Within r²SCAN, Pd₂Al₃ (space group P3̄m1, No. 164) (D513 structure, in tension along [10-10], other stresses relaxed) is found to have a Young's modulus (at small strain) of 190 GPa.
Within r2SCAN+rVV10, tetragonal (P42/nmc) ZrO2 with Sc on 12.5% of the cation sites and W on 6.25% of the cation sites (stress-free, one quasi-random Zr26Sc4W2O64 cell) is found to have a density of 6.104 g/cm³ and an effective polar phonon frequency of 228 cm-1.
Within DD-r2SCAN, a Sn substitutional complexed with a N substitutional (Sn_C–N_C) in diamond (C) (in its lowest form at each charge) is found to have a relaxation volume (charge +1, Fermi level at the valence band top) of 16.1 Å³, a relaxation volume (charge +1, Fermi level at the conduction band bottom) of 17.0 Å³, a slope of the formation energy with tensile biaxial strain in the (001) plane (charge +1, Fermi level at the valence band top) of -845 meV/%, a slope of the formation energy with tensile strain under uniaxial stress along [110] (charge +1, Fermi level at the valence band top, minimum over orientations) of -433 meV/% and a slope of the formation energy with tensile strain under uniaxial stress along [110] (charge +1, Fermi level at the valence band top, maximum over orientations) of -403 meV/%.
A Ga atom (bonded to 5 O; 2.30 Å from the defect) at an O vacancy holding two H (charge 0; as two H on metals; the missing O was bonded to 1 Ga and 3 Zn; nearest metals Zn at 1.7 Å, Zn at 2.0 Å, Ga at 2.3 Å, Zn at 2.9 Å and Ga at 3.2 Å) in amorphous In-Ga-Zn oxide (In:Ga:Zn = 1:3:2) was studied in HSE06 on r2SCAN geometries (remark: such values missed their lab check; a learned potential made the glass), where its quadrupole coupling C_Q of ⁷¹Ga equals 31.2 MHz.
Fe on Hf's site in HfZrO4 (space group Pc) (net spin 6 μB at charge 0 and 5 μB at charge -1) was studied in r²SCAN (remark: the same atoms are lower as another defect; the spin is unsure), where its mass-weighted displacement ΔQ between the charge states (0/-1) equals 2.36 amu^½ Å and its largest displacement of an atom between the charge states (0/-1) equals 0.18 Å.
Within r2SCAN+rVV10, the reaction Al(acnac)* + F* + Hacnac(g) → Al(acnac)2* + HF(g) (acnac = 4-iminopent-2-en-2-olate) at the added Al atom (originally bonded to 5 F) on α-AlF₃(011̄2) with an added AlF₃ monomer (1.92 nm² cell) (remark: not checked against measurements; a state may be metastable) is found to have a reaction energy of the ligand's uptake of -0.59 eV.
Within ωB97M-V/SMD//B3LYP-D4 with 12 explicit outer waters, aqueous [Sn(C6H4O2)2(H2O)2] (octahedral, singlet, ligand bound by 4 phenolic O; ligand, in any protonation state: catecholate) is found to have a total intrinsic atomic orbital charge on the outer waters of 0.17 e.
Within HSE06 on r2SCAN geometries, an O atom (bonded to 1 In and 2 Ga; 2.91 Å from the defect) at an O vacancy with one H 2.1 Å away (charge -1; as H on metal; the missing O was bonded to 3 Ga; the metals nearest to the vacant site are Ga at 1.7 Å, In at 1.7 Å, Ga at 2.7 Å, Ga at 3.3 Å and Ga at 3.4 Å) in non-crystalline In-Ga oxide of metal composition In:Ga = 1:1 (remark: such values missed their lab check; a learned potential made the glass; metals trap two of the electrons, and in HSE06 such forms are almost never as stable as charge +1; includes a lasting rearrangement of the glass) is found to have a quadrupole coupling C_Q of ¹⁷O of 5.64 MHz.
Within optB88-vdW//rev-vdW-DF2, the dissociation of adsorbed Al(CH₃)₃ to adsorbed Al(CH₃)₂ and CH₃ on the Mo(321) surface with (CH₃)₃CN preadsorbed at a coverage of 3.0 nm⁻² (1.67 nm² cell) (remark: the same calculation in rev-vdW-DF2 missed its lab check on clean surfaces' barriers; the layer has a lower arrangement that the search missed; the layer rearranges into a higher form than its reference, and a lower one may exist; the search may have missed a lower arrangement of the layer) is found to have an energy of the transition state relative to the gas-phase reactant of -0.92 eV.
CH₃CH(CH₃)NC(CH₃)N adsorbate on Al/Cu-terminated θ-phase CuAl₂(101) was studied in r2SCAN+rVV10//rev-vdW-DF2 (remark: the same calculation in rev-vdW-DF2 missed its lab check), where its formation energy (against CH4(g), NH3(g) and H2(g)) equals 3.61 eV.
The reaction O-H* + InMe3 → O-InMe2* + CH4 (first ligand exchange) on dried amorphous SiO2, with strained, exposed Si and 1.4 free OH per nm² (1.45 nm² cell) was studied in transition-state theory on HSE06-D3(BJ)//r2SCAN+rVV10 (remark: r2SCAN+rVV10 missed its lab check on barriers; may bind too strongly, as part of the slab is held; one patch of a glass that a learned potential made), where its log10 of the rate constant of crossing the barrier in s⁻¹ (from the adsorbed state, 100 °C) equals 6.2, its log10 of the rate constant of crossing the barrier in s⁻¹ (from the adsorbed state, 200 °C) equals 7.4, its log10 of the rate constant of crossing the barrier in s⁻¹ (from the adsorbed state, 300 °C) equals 8.2 and its log10 of the rate constant of crossing the barrier in s⁻¹ (from the adsorbed state, 400 °C) equals 8.8.
Within HSE06 on r2SCAN geometries, an extra Au atom in amorphous fluorosilicate glass (SiOF) with 7% F (charge +3, Fermi level at mid-gap, mean over cells' lowest sites) (remark: not checked against measurements; the glass is a bond-switching model; charge or spin leaves the guest in some cells; an electronic state is unsure; this method may prefer other sites) is found to have a solution energy (against a free Au atom) of 9.04 eV.
An O atom (bonded to 4 Zn; 2.77 Å from the defect) at interstitial H (charge -1; as H on metal; nearest metals Zn at 1.6 Å, Zn at 1.7 Å, Zn at 2.4 Å, Zn at 2.5 Å and In at 3.1 Å) in non-crystalline In-Zn oxide of metal composition In:Zn = 1:5 was studied in HSE06 on r2SCAN geometries (remark: such values missed their lab check; a learned potential made the glass; usually not the lowest form at this charge), where its quadrupole coupling C_Q of ¹⁷O equals 2.61 MHz.
Within LAK on r2SCAN geometries, an O atom (bonded to 2 In and 2 Ga; 1.92 Å from the defect) at an O vacancy with one H 6.0 Å away (charge -1; as H on metal; the missing O was bonded to 1 In and 2 Ga; the metals nearest to the vacant site are In at 2.0 Å, Zn at 2.3 Å, Ga at 2.5 Å, Ga at 3.0 Å and In at 3.1 Å) in In-Ga-Zn oxide (amorphous, 2:3:1 metal atomic ratio) (remark: such values missed their lab check; a learned potential made the glass; it may ionize in a larger cell; metals trap two of the electrons, and in HSE06 such forms are almost never as stable as charge +1; the sign means little, as η is near 1) is found to have a quadrupole coupling C_Q of ¹⁷O of -2.79 MHz.
The reaction H2O(g) → O(surface) + H2(g) on O adsorbed on clean RuAl(110), coverage 4.0 nm⁻² (1.00 nm² cell) was studied in rev-vdW-DF2//r2SCAN+rVV10 (remark: r2SCAN+rVV10 missed its lab check; a rebuilt layer, which a real surface needn't reach; r2SCAN+rVV10's magnetism here may be an artefact), where its mean reaction energy (from zero up to this coverage) equals -1.33 eV.
Within r2SCAN+rVV10, the band of the antisymmetric C-H stretch of CH3 bonded to Si (the 2nd highest in wavenumber of 3 such; 2 modes per cell) at the reacting site after the step SiMe3(NMe2) → SiMe3* + NMe2* on bare GaN(10-10) (1.0 nm² cell) (remark: not checked against measurements; the product may have lower forms) is found to have an infrared intensity (per cell, field normal to the surface) of 1.7 km/mol.
Within LAK on r2SCAN geometries, an O atom (bonded to 2 Ga and 2 Zn; 3.33 Å from the defect) at an O vacancy holding two H (charge +2; as one H on metal and a hydroxyl; the missing O was bonded to 2 Ga and 1 Zn; nearest metals Ga at 1.9 Å, Ga at 1.9 Å, Ga at 3.5 Å, Zn at 3.8 Å and Ga at 3.8 Å) in amorphous Ga-Zn oxide (Ga:Zn = 1:1) (remark: such values missed their lab check; a learned potential made the glass; includes a lasting rearrangement of the glass) is found to have a quadrupole coupling C_Q of ¹⁷O of -3.86 MHz.
A substitutional Mg impurity at the In site complexed with a substitutional Ge impurity at the In site (Mg_In–Ge_In) in cubic In₂O₃ (charge +1, spin 1/2, on the In site with 6 O at a mean 2.18 Å and the In site with 6 O at a mean 2.19 Å, about C1 symmetry, nucleus: Mg with 6 O at 2.09 to 2.28 Å, part of the defect, 2.12 Å from the atom with the most spin) was studied in HSE (remark: a lower, rearranged state exists; the isotropic part lacks core polarization), where its principal ²⁵Mg hyperfine value (smallest in size) equals 3.29 MHz, its principal ²⁵Mg hyperfine value (middle in size) equals 3.95 MHz and its principal ²⁵Mg hyperfine value (largest in size) equals 4.05 MHz.
The band of the antisymmetric Sn-H stretch of SnH2 bonded to Ge (one mode per cell) at the reacting site after the step SnH4(g) → SnH3* + H* (at neighbouring atoms of two dimers in one row (bare Si and bare Ge)) on clean Si(001)-(2×1) surface (2.4 nm² cell) was studied in rev-vdW-DF2 (remark: the product may have lower forms), where its mean length of the stretching bonds equals 1.734 Å.
rearranged bare-surface C54-TiSi₂(001) with 5.1 I atoms per nm² adsorbed (1.57 nm² cell) was studied in RPBE//r2SCAN+rVV10 (remark: a rebuilt layer, which a real surface needn't reach), where its work function equals 5.12 eV and its change in work function from the unmodified surface equals 0.82 eV.
The S interstitial (Sᵢ) in WC (space group P6̄m2, No. 187) (S takes a site of C and pushes that atom out, under 1 bar of S2, if no compound forms) was studied in r2SCAN+rVV10 on rescaled r2SCAN geometries (remark: not checked against measurements), where its log10 of the solubility in S atoms per host atom (100 °C) equals -75.5, its log10 of the solubility in S atoms per host atom (400 °C) equals -44.0 and its log10 of the solubility in S atoms per host atom (800 °C) equals -29.3.
Within optB88-vdW on rev-vdW-DF2 geometries, an ordered monolayer of the phosphonic acid C4H11O3P (R-PO(OH)2 → RPO3H* + ½ H2, R = butyl) on bare Re(0001) substrate (3.81 molecules per nm², 1 per cell) (remark: not checked against measurements; noisy by about 0.05 eV) is found to have a work function of the uncoated surface of 5.27 eV.
polar orthorhombic (Pca21) Hf0.5Zr0.5O2 with Si on 3.12% of the cation sites and Ce on 3.12% of the cation sites (stress-free, one quasi-random Hf15Zr15SiCeO64 cell, uniform polarization reversal with the polar and spacer layers swapping roles) was studied in r2SCAN+rVV10 (remark: this method missed its lab check; another path to the same state is lower; real films switch at far lower fields), where its intrinsic coercive field from the path's steepest slope (forward) equals 12.9 MV/cm and its intrinsic coercive field from the path's steepest slope (backward) equals 14.1 MV/cm.
Within r2SCAN ΔSCF on r2SCAN+rVV10 geometries, a Sn atom (in C6H18N3Sn; bonded to 3 N, and to 2 N of the surface) of the adsorbed product of the step N-H* + Sn(NMe2)4 → N-Sn(NMe2)3* + HNMe2 on NH₂/H-terminated AlN(101̄0) (one NH₂ on each top-layer Al, one H on each top-layer N) (coverage 1.08 per nm²) (remark: not checked against measurements; the product may have lower forms) is found to have a core-level Sn 3d5/2 binding-energy shift (relative to Sn bonded to 4 N in gaseous Sn(NMe2)4) of -1.69 eV, an initial-state part of the Sn 3d5/2 shift (relative to Sn bonded to 4 N in gaseous Sn(NMe2)4) of -0.75 eV and a final-state (screening) part of the Sn 3d5/2 shift (relative to Sn bonded to 4 N in gaseous Sn(NMe2)4) of -0.94 eV.